Calculated properties

## Hf4Sn3Ge [P-43m]
MACE-MPA-0 (machine-learned potential) results
volume: 32.7 Å³ per atom

## L10 PdFe, spins alternating (001) planes
PBEsol results
volume: 13.2 Å³ per atom

## B2 ruthenium monosilicide
PBE results
Poisson's ratio νH in the Hill approximation: 0.316
polycrystalline P-wave velocity: 6.849 km/s
S-wave velocity of the polycrystalline material: 3.549 km/s
Debye characteristic temperature from elastic data: 507.5 K

## In3AlN2P2 [Cmm2]
PET-MAD-S 1.6 (machine-learned potential) results
volume: 18.7 Å³ per atom

## Fe3CdSn [R3m]
PET-OMat-S (machine-learned potential) results
remark: without LO-TO splitting
top zone-centre optical mode: 260 1/cm

## YSc2InN4 [I-4m2], -1% uniaxial strain along [001]
MACE-MPA-0 (machine-learned potential) results
volume: 12.6 Å³ per atom

## CsKVF5 [C2/m]
PBE+U results
a-axis length: 14.30 angstrom
b: 5.988 angstrom
cell parameter along the c axis: 7.940 angstrom
β angle of the conventional unit cell: 120.9 °

## Mo3Ru3P2 [Pm], at 6 GPa
LDA results
volume: 13.5 Å³ per atom

## In3NP2 [Pm], -2.4% biaxial strain in the (001) plane
r2SCAN results
remark: doubtful: the result may have an error that comes from the set-up or the analysis
largest In–ligand distance in the first coordination shell: 2.549 angstrom

## InAlO3 [Pm-3m], at 4 GPa
PBEsol results
volume: 9.8 Å³ per atom

## HfSi4C5 [Cm]
HSE06@PBE results
theoretical VBM–CBM gap: 2.12 eV

## GaCuInO4 [R3m], at 7.5 GPa
PBEsol results
a-axis length: 3.334 angstrom
cell parameter along the c axis: 24.18 angstrom
ρ: 6.679 g cm⁻³
mean nearest-neighbor separation: 1.944 angstrom
mean bond length between the Cu site and its 4 nearest neighbours: 1.940 angstrom

## MgPbO2 [P4/nmm]
PBEsol results
remark: doubtful: it includes the strain energy of another functional's geometry
E_form: -1.72 eV per atom

## MoSSe, 2D sheet, +1% biaxial strain in its plane
GFN1-xTB (tight binding) results
remark: without LO-TO splitting
top zone-centre optical mode: 372 1/cm

## HfZr3O8 [C222]
r2SCAN results
lowest zone-centre optic mode frequency (negative when imaginary): 116.4 1/cm
mean clamped-ion dielectric constant: 4.059
orientationally averaged refractive index in the long-wavelength limit: 2.015

## AgInPI [R3m], on the lattice of NaInPI
PBE results
DOS near EF (about ±0.2 eV): 0.263 states/eV per atom
average vF: 5.011 10⁵ m/s

## InGa2As3 [I-4m2]
PET-OMAD-S (machine-learned potential) results
lowest zone-centre optic mode frequency (negative when imaginary): 52.18 1/cm

## SrHfO2 [R3m]
PBEsol results
remark: doubtful
conduction-band effective mass: 0.89 m_0

## CuAg2Sn [Fm-3m]
SevenNet-l3i5 (machine-learned potential) results
remark: without LO-TO splitting
top zone-centre optical mode: 119 1/cm

## ordered Ga0.5Al0.5P [P-4m2], on the lattice of GaAlAs2
PBE+D3(BJ) results
remark: without LO-TO splitting
top zone-centre optical mode: 378 1/cm

## BaFeCrF7 [C2/c]
r2SCAN results
maximum atom-resolved spin moment: 3.690 Bohr magnetons

## LaYGa2O6 [P4/mmm], at 3 GPa
PBEsol results
theoretical Eg (direct): 3.502 eV

## Sr2TiSi2O8 [P4bm]
r2SCAN results
remark: doubtful: it includes the strain energy of another functional's geometry
E_form: -3.28 eV per atom

## MgMnO2 [C2/m]
PBE results
maximum atom-resolved spin moment: 4.394 Bohr magnetons